Calculated properties

With r2SCAN with HSE06 band edges, we obtain for Ta replacing In (Ta_In) in Al7 In1 N8 (Cm) (ordered alloy, Δμ_Ta = -3.05 eV and Δμ_In = 0 eV relative to the elemental phases) (remark: not checked against measurements) a formation energy at the VBM for charge state +2 of -3.55 eV, a formation energy at the VBM for charge state +1 of -0.08 eV, a formation energy at the VBM for charge state 0 of 4.11 eV, a formation energy at the VBM for charge state -1 of 8.73 eV, a formation energy at the VBM for charge state -2 of 14.04 eV and a midgap formation energy of 0.98 eV.
Calculations on Ta replacing B (Ta_B) in h-BN (best-case growth conditions for incorporation, μ_Ta = -0.92 eV and μ_B = -0.88 eV with the elemental standard states as zero) with r2SCAN+rVV10 with HSE06 band edges (remark: not converged with the cell's size; not checked against measurements) yield a formation energy at the VBM for charge state +1 of 3.12 eV, a formation energy at the VBM for charge state 0 of 6.20 eV, a formation energy at the VBM for charge state -1 of 10.64 eV, a formation energy at the VBM for charge state -2 of 15.87 eV and a midgap formation energy of 5.88 eV.
Calculations on Sn replacing Al (Sn_Al) in rhombohedral LaAlO₃ (R3̄c) (best-case growth conditions for incorporation, μ_Sn = 0 eV and μ_Al = -4.17 eV with the elemental standard states as zero) with r2SCAN with HSE06 band edges + a hydrogenic model with r2SCAN's band mass (remark: not checked against measurements) yield a formation energy at the VBM for charge state 0 of 3.46 eV.
Calculations on As replacing O (As_O) in bixbyite Y₂O₃ (best-case growth conditions for incorporation, μ_As = 0 eV and μ_O = -4.04 eV with the elemental standard states as zero) with r2SCAN with HSE06 band edges (remark: an unsure finite-size correction; not checked against measurements) yield a formation energy at the VBM for charge state +5 of -7.24 eV, a formation energy at the VBM for charge state +4 of -5.02 eV and a formation energy at the VBM for charge state +3 of -3.60 eV.
With HSE06, we obtain for an interstitial Si atom (Siᵢ) in In1 P1 (chemical potentials referenced to the elemental phases) (remark: a lower state may be missing; the guest may have taken a host atom's site; not checked against measurements) a formation energy at the VBM for charge state +4 of 1.49 eV and a formation energy at the VBM for charge state 0 of 4.10 eV.
With r2SCAN with HSE06 band edges, we obtain for As on O's site in B-Nb2O5 (C2/c) (on the 8f site with 2 Nb neighbours at a mean 1.94 Å, in the growth that favours it most, with chemical potentials relative to the elements of 0 eV for As and -3.19 eV for O) (remark: not checked against measurements) a formation energy at the VBM for charge state +4 of -9.41 eV and a formation energy at the VBM for charge state +2 of -2.88 eV.
Calculations on Mo replacing B (Mo_B) in Al7 B1 N8 (Cm) (ordered compound, μ_i set to the pure elements) with HSE06 (remark: a hybrid suits this metal reservoir poorly; not checked against measurements) yield a formation energy at the VBM for charge state -1 of 5.88 eV and a formation energy at the VBM for charge state -3 of 15.79 eV.
With r2SCAN with HSE06 band edges, we obtain for Ti replacing C (Ti_C) in 3C-SiC (best-case growth conditions for incorporation, μ_Ti = -1.56 eV and μ_C = -0.54 eV with the elemental standard states as zero) (remark: a lower state may be missing; not checked against measurements) a formation energy at the VBM for charge state +1 of 6.42 eV and a formation energy at the VBM for charge state 0 of 8.48 eV.